r2SCAN+rVV10 with HSE06 band edges predicts that the HgI$_2$(001) (P4$_2$/nmc)/Bi$_{12}$GeO$_{20}$(100) (I23) heterojunction has a barrier height for holes going from the film to the substrate of 0.182 eV and a barrier height for electrons going from the substrate to the film of -1.42 eV.
r2SCAN+rVV10 with HSE06 band edges gives Pm-3m CsPbF3(100) on Fm-3m CaO(100) a barrier height for holes going from the film to the substrate of 1.15 eV and a barrier height for electrons going from the substrate to the film of -1.40 eV.
r2SCAN+rVV10 with HSE06 band edges predicts that the La$_2$Zr$_2$O$_7$(110) (Fd$\bar{3}$m)/InNbO$_4$(110) (P2/c) heterojunction has a barrier height for holes going from the film to the substrate of 0.354 eV and a barrier height for electrons going from the substrate to the film of 1.03 eV.
r2SCAN+rVV10 with HSE06 band edges predicts that the NiF$_2$(101) (P4$_2$/mnm)/GeSe(100) (Pnma) heterojunction has a barrier height for holes going from the film to the substrate of -3.50 eV and a barrier height for electrons going from the substrate to the film of 1.15 eV.
r2SCAN+rVV10 with HSE06 band edges predicts that the BN(0001) (P6$_3$/mmc)/MoS$_2$(0001) (R3m) heterojunction has a barrier height for holes going from the film to the substrate of -0.557 eV and a barrier height for electrons going from the substrate to the film of 3.55 eV.
r2SCAN+rVV10 with HSE06 band edges predicts that the LaSeF(10$\bar{1}$0) (P6$_3$/mmc)/AgBr(100) (Fm$\bar{3}$m) heterojunction has a barrier height for holes going from the film to the substrate of -0.246 eV and a barrier height for electrons going from the substrate to the film of 0.258 eV.
r2SCAN+rVV10 with HSE06 band edges predicts that P-4m2 AlInAs2(112) [zincblende (110)] on P212121 Ag2SiO3(001) has a barrier height for holes going from the film to the substrate of 0.915 eV and a barrier height for electrons going from the substrate to the film of 0.294 eV.
r2SCAN+rVV10 with HSE06 band edges gives the MoTe$_2$(0001) (P6$_3$/mmc)/SnS$_2$(0001) (P$\bar{3}$m1) heterojunction a barrier height for holes going from the film to the substrate of 1.49 eV and a barrier height for electrons going from the substrate to the film of 0.420 eV.
r2SCAN+rVV10 with HSE06 band edges gives Fm-3m SrO(100) on F-43m BeSe(100) a barrier height for holes going from the film to the substrate of -1.94 eV and a barrier height for electrons going from the substrate to the film of -0.501 eV.
r2SCAN+rVV10 with HSE06 band edges predicts that the Ag$_2$BaSnS$_4$(010) (I222)/GaAs(111)A (F$\bar{4}$3m) heterojunction, fit 2 has a barrier height for holes going from the film to the substrate of 0.0889 eV and a barrier height for electrons going from the substrate to the film of 0.104 eV.
r2SCAN+rVV10 with HSE06 band edges gives the BaCu$_4$S$_3$(011) (Cmcm)/BaSnO$_3$(110) (Pm$\bar{3}$m) heterojunction a barrier height for holes going from the film to the substrate of 3.03 eV and a barrier height for electrons going from the substrate to the film of 1.31 eV.
r2SCAN+rVV10 with HSE06 band edges gives P42/mnm CoF2(101) on P63/mmc BaNiO3(10-10) a barrier height for holes going from the film to the substrate of -0.0962 eV and a barrier height for electrons going from the substrate to the film of 1.67 eV.
r2SCAN+rVV10 with HSE06 band edges predicts that the ScAlO$_3$(100) (Pnma)/In$_2$O$_3$(110) (Ia$\bar{3}$) heterojunction has a barrier height for holes going from the film to the substrate of -0.260 eV and a barrier height for electrons going from the substrate to the film of 3.67 eV.
r2SCAN+rVV10 with HSE06 band edges gives the CrN(100) (Fm$\bar{3}$m)/CdS(100) (F$\bar{4}$3m) heterojunction a barrier height for holes going from the film to the substrate of 1.24 eV and a barrier height for electrons going from the substrate to the film of 0.753 eV.
r2SCAN+rVV10 with HSE06 band edges gives Fm-3m Xe(110) on F-43m BAs(110), fit 2 a barrier height for holes going from the film to the substrate of -2.63 eV and a barrier height for electrons going from the substrate to the film of 2.59 eV.
r2SCAN+rVV10 with HSE06 band edges gives the CdSe(110) (F$\bar{4}$3m)/BaHfN$_2$(001) (P4/nmm) heterojunction a barrier height for holes going from the film to the substrate of -1.12 eV and a barrier height for electrons going from the substrate to the film of -1.87 eV.